DFT results

Formula	Case	Theory	Remark	Result
reaction AlH3(N(CH3)3)* → AlH2(N(CH3)3)* + H* on Al/Ni-terminated NiAl(110) precovered with 4.3 CO per nm²	surface cell area 0.94 nm²	harmonic transition-state theory on r2SCAN+rVV10//rev-vdW-DF2	the same calculation in rev-vdW-DF2 missed its lab check on clean surfaces' barriers; may be too fast, as any rise to the separated fragments isn't counted	log₁₀ of the forward rate constant kf (s⁻¹) at 200 °C 12.9; log₁₀ of the forward rate constant kf (s⁻¹) at 300 °C 12.9; log₁₀ of the forward rate constant kf (s⁻¹) at 400 °C 12.9; log10 of the reactive sticking probability at 300 °C, assuming no blocking by the layer 0.0
CHCHC* → CCHC* + H* on Rh(111) precovered with 4.0 I/nm²	surface cell area 1.01 nm²	harmonic transition-state theory on rev-vdW-DF2	this method missed its lab check on clean surfaces' barriers	log₁₀ of the forward rate constant kf (s⁻¹) at 200 °C 5.6; log₁₀ of the forward rate constant kf (s⁻¹) at 300 °C 7.0; log₁₀ of the forward rate constant kf (s⁻¹) at 400 °C 7.9; base-10 logarithm of the per-site reverse rate constant in s⁻¹ at 300 °C and unit coverages 9.0
CH3OH* → CH3O* + H* on the Si-terminated NiSi2(111) surface	-	harmonic transition-state theory on RPBE//rev-vdW-DF2	-	log₁₀ of the forward rate constant kf (s⁻¹) at 200 °C 9.0; log₁₀ of the forward rate constant kf (s⁻¹) at 300 °C 9.7; log₁₀ of the forward rate constant kf (s⁻¹) at 400 °C 10.1; base-10 logarithm of the per-site reverse rate constant in s⁻¹ at 300 °C and unit coverages -0.5; log10 of the fraction of gas-phase collisions with the surface that lead to reaction at 300 °C -7.1
dissociation of adsorbed Si2H6 into 2 adsorbed SiH3 on Mo(110) at a F precoverage of 10.7 nm⁻²	surface cell area 1.12 nm²	harmonic transition-state theory on optB88-vdW//rev-vdW-DF2	the same calculation in rev-vdW-DF2 missed its lab check on clean surfaces' barriers; the layer rearranges into a higher form than its reference, and a lower one may exist; an adsorbed state may be short-lived; it may split as it lands; the layer has a lower arrangement that the search missed; only an estimate, as no saddle converged; further bonds break past the saddle	log₁₀ of the forward rate constant kf (s⁻¹) at 200 °C 5.6; log₁₀ of the forward rate constant kf (s⁻¹) at 300 °C 6.5; log₁₀ of the forward rate constant kf (s⁻¹) at 400 °C 7.1
cyclo[C(CHC)CHCHCHCH]* → cyclo[C(CHC)CCHCHCH]* + H* on Ru(0001)	-	harmonic transition-state theory on rev-vdW-DF2	this method missed its lab check on barriers	log₁₀ of the forward rate constant kf (s⁻¹) at 200 °C 1.7; log₁₀ of the forward rate constant kf (s⁻¹) at 300 °C 3.7; log₁₀ of the forward rate constant kf (s⁻¹) at 400 °C 5.1; base-10 logarithm of the per-site reverse rate constant in s⁻¹ at 300 °C and unit coverages 7.7
reaction HMe-amd* → Me-amd* + H* on Sc/Si-terminated ScSi(010) (axes c < a < b)	HMe-amd: N,N'-dimethylacetamidine, Me-amd: N,N'-dimethylacetamidinate	harmonic transition-state theory on RPBE//rev-vdW-DF2	the program warned about an electronic state	log₁₀ of the forward rate constant kf (s⁻¹) at 200 °C 10.6; log₁₀ of the forward rate constant kf (s⁻¹) at 300 °C 11.2; log₁₀ of the forward rate constant kf (s⁻¹) at 400 °C 11.6; base-10 logarithm of the per-site reverse rate constant in s⁻¹ at 300 °C and unit coverages -2.3; log10 of the fraction of gas-phase collisions with the surface that lead to reaction at 300 °C -2.7
loss of one H atom from adsorbed CH3NHCH to the Ni(111) surface, leaving CH3NHC* and H*	-	harmonic transition-state theory on optB88-vdW//rev-vdW-DF2	the same calculation in rev-vdW-DF2 missed its lab check on barriers	log₁₀ of the forward rate constant kf (s⁻¹) at 200 °C 12.7; log₁₀ of the forward rate constant kf (s⁻¹) at 300 °C 13.0; log₁₀ of the forward rate constant kf (s⁻¹) at 400 °C 13.1; base-10 logarithm of the per-site reverse rate constant in s⁻¹ at 300 °C and unit coverages 5.3
SiH3F* → SiH2F* + H* on the Si-terminated Mo5Si3(110) surface	-	harmonic transition-state theory on r2SCAN+rVV10//rev-vdW-DF2	the same calculation in rev-vdW-DF2 missed its lab check on barriers; the barrier may be too low, as DFT didn't follow the whole path; it probably has a faster way to split	log₁₀ of the forward rate constant kf (s⁻¹) at 200 °C 12.7; log₁₀ of the forward rate constant kf (s⁻¹) at 300 °C 12.8; log₁₀ of the forward rate constant kf (s⁻¹) at 400 °C 12.8; base-10 logarithm of the per-site reverse rate constant in s⁻¹ at 300 °C and unit coverages 6.7; log10 of the fraction of gas-phase collisions with the surface that lead to reaction at 300 °C 0.0
the reaction Al(CH3)ClI* → AlClI* + CH3* on Al-terminated Al3Ti(110)	-	harmonic transition-state theory on r2SCAN+rVV10//rev-vdW-DF2	the same calculation in rev-vdW-DF2 missed its lab check on barriers	log₁₀ of the forward rate constant kf (s⁻¹) at 200 °C 8.5; log₁₀ of the forward rate constant kf (s⁻¹) at 300 °C 9.1; log₁₀ of the forward rate constant kf (s⁻¹) at 400 °C 9.6; base-10 logarithm of the per-site reverse rate constant in s⁻¹ at 300 °C and unit coverages 11.7; log10 of the fraction of gas-phase collisions with the surface that lead to reaction at 300 °C 0.0
breakup of surface-bound SiHOC(CH3)(CHC(CH3)(O)) into surface-bound acac and SiH fragments on the PtSi(011) slab terminated by silicon (bulk cell edges b < a < c)	acac: acetylacetonate	harmonic transition-state theory on r2SCAN+rVV10//rev-vdW-DF2	the same calculation in rev-vdW-DF2 missed its lab check on barriers; a much lower path may exist	log₁₀ of the forward rate constant kf (s⁻¹) at 200 °C -3.8; log₁₀ of the forward rate constant kf (s⁻¹) at 300 °C -0.5; log₁₀ of the forward rate constant kf (s⁻¹) at 400 °C 1.8; base-10 logarithm of the per-site reverse rate constant in s⁻¹ at 300 °C and unit coverages 3.8
transfer of one hydrogen atom from adsorbed Mo(NH3)(OH) to the Mo/N-terminated β-Mo2N(001) surface to leave adsorbed Mo(NH2)(OH)	-	harmonic transition-state theory on optB88-vdW//rev-vdW-DF2	the same calculation in rev-vdW-DF2 missed its lab check on barriers	log₁₀ of the forward rate constant kf (s⁻¹) at 200 °C 7.5; log₁₀ of the forward rate constant kf (s⁻¹) at 300 °C 8.4; log₁₀ of the forward rate constant kf (s⁻¹) at 400 °C 9.0
the reaction Ti(HBr)NBr2* → TiNBr2* + HBr* on N/Ti-terminated TiN(100)	-	harmonic transition-state theory on RPBE//rev-vdW-DF2	a bond is so stretched that an adsorbate may be little more than its pieces; freeing the products takes more than this barrier; a reactant or product has no intact minimum	log₁₀ of the forward rate constant kf (s⁻¹) at 200 °C 12.8; log₁₀ of the forward rate constant kf (s⁻¹) at 300 °C 12.8; log₁₀ of the forward rate constant kf (s⁻¹) at 400 °C 12.7
the reaction AlBr2I* → AlBr2* + I* on Al-terminated γ-TiAl(110)	-	harmonic transition-state theory on r2SCAN+rVV10//rev-vdW-DF2	the same calculation in rev-vdW-DF2 missed its lab check on barriers; the saddle is mainly another motion than the bond's breaking; the slab's lower magnetic state isn't used	log₁₀ of the forward rate constant kf (s⁻¹) at 200 °C 11.5; log₁₀ of the forward rate constant kf (s⁻¹) at 300 °C 11.6; log₁₀ of the forward rate constant kf (s⁻¹) at 400 °C 11.7; base-10 logarithm of the per-site reverse rate constant in s⁻¹ at 300 °C and unit coverages 11.2; log10 of the fraction of gas-phase collisions with the surface that lead to reaction at 300 °C 0.0
the reaction TiBr4* + H* → TiBr3* + HBr* on Si-terminated C49-TiSi2(021) (axes a < c < b)	-	harmonic transition-state theory on r2SCAN+rVV10//rev-vdW-DF2	the same calculation in rev-vdW-DF2 missed its lab check on barriers; probably too high; only an estimate, as no saddle converged	log10 of the forward rate constant in s⁻¹ at 200 °C, per site at unit coverages 6.6; log10 of the forward rate constant in s⁻¹ at 300 °C, per site at unit coverages 8.0; log10 of the forward rate constant in s⁻¹ at 400 °C, per site at unit coverages 9.0
the reaction CH2CH(CH2)O* → CH2CH(CH)O* + H* on Ir(211)	-	harmonic transition-state theory on r2SCAN+rVV10//rev-vdW-DF2	the same calculation in rev-vdW-DF2 missed its lab check on barriers	log₁₀ of the forward rate constant kf (s⁻¹) at 200 °C 7.4; log₁₀ of the forward rate constant kf (s⁻¹) at 300 °C 8.3; log₁₀ of the forward rate constant kf (s⁻¹) at 400 °C 9.0; base-10 logarithm of the per-site reverse rate constant in s⁻¹ at 300 °C and unit coverages 1.8
Mo(OH)Cl4* → MoOCl4* + H* on the Si-terminated Mo3Si(110) surface	-	harmonic transition-state theory on rev-vdW-DF2	this method missed its lab check on barriers	log₁₀ of the forward rate constant kf (s⁻¹) at 200 °C 4.0; log₁₀ of the forward rate constant kf (s⁻¹) at 300 °C 5.6; log₁₀ of the forward rate constant kf (s⁻¹) at 400 °C 6.7; base-10 logarithm of the per-site reverse rate constant in s⁻¹ at 300 °C and unit coverages 5.3